Calculated properties

r2SCAN gives YMo₂Si₂C (space group P4/mmm) a N_4d(EF) of Y in states/(eV·Y atom) of 0.33, a N_4d(EF) of Mo in states/(eV·Mo atom) of 0.86, a N_3p(EF) of Si in states/(eV·Si atom) of 0.19 and a N_2p(EF) of C in states/(eV·C atom) of 0.19.

r2SCAN gives Hf₃MoMn₈ (space group P1) a N_5d(EF) of Hf in states/(eV·Hf atom) of 0.70, a N_4d(EF) of Mo in states/(eV·Mo atom) of 1.16 and a N_3d(EF) of Mn in states/(eV·Mn atom) of 0.56.

r2SCAN gives Sr₃Ga₉Al₂ (space group Immm) a N_4d(EF) of Sr in states/(eV·Sr atom) of 0.35, a N_4s(EF) of Ga in states/(eV·Ga atom) of 0.068, a N_4p(EF) of Ga in states/(eV·Ga atom) of 0.26 and a N_3p(EF) of Al in states/(eV·Al atom) of 0.28.

r2SCAN gives Sr₂CoAsN (space group P4/mmm) a N_4d(EF) of Sr in states/(eV·Sr atom) of 0.065, a N_3d(EF) of Co in states/(eV·Co atom) of 2.32, a N_4s(EF) of As in states/(eV·As atom) of 0.015, a N_4p(EF) of As in states/(eV·As atom) of 0.56 and a N_2p(EF) of N in states/(eV·N atom) of 0.038.